ScGaInP3 [P6_3mc]; GAM; volume 24.5 Å³/atom